Q: What does LDA give for TiMo [C2/m] (+1.5% uniaxial strain along [001])?
A: The longest distance from Ti to its first shell of neighbours is 3.377 Å and the mean transverse strain is -0.441 %.